[rSCAN] zinc tin phosphide (No. 43): calculated band gap = 1.25 eV [lab value: ZnSnP2 (I-42d): band gap 1.66 eV (298 K, direct)]
[DFT-HSE06] Yb2O2S (P-3m1): mean atomic volume = 15.3 Å³/atom
[DFT-PBEsol] Ca3FeN3 (No. 63), (001) surface, t_film = 9.9 Å: workfunction = 2.95 eV
[r2SCAN+SOC] Sc6ZnTe2 (No. 189), (10-10) surface, t_film = 6.7 Å: workfunction = 3.24 eV
[SCAN] HfCu4Al (No. 216), Ni substituting for Cu, 1/16 substitution (remark: doubtful: it includes the strain energy of another functional's geometry): energy of substitution = -0.69 eV
[DFT-r2SCAN] BaRh2B2 (No. 139), (101) surface, t_film = 7.3 Å: surface energy γ = 1.44 J m-2
[r2SCAN+rVV10] WTlOBr4 (No. 12): a-axis length = 12.99 angstrom, b = 3.794 angstrom, unit cell dimension c = 7.782 angstrom, volumetric mass density = 6.600 g cm⁻³, mean NN distance = 2.453 angstrom, mean nearest-neighbour (NN) distance of thallium for a coordination number of 8 = 3.340 angstrom
[r2SCAN+rVV10] MgScCrS4 (No. 74), Zr substituting for Sc, 1/4 substitution (remark: doubtful: the moment doesn't fit the electron count, so bands are partly filled on this k-mesh): total spin moment m_s of the cell = 12.74 μB, largest on-site spin moment = 3.037 μB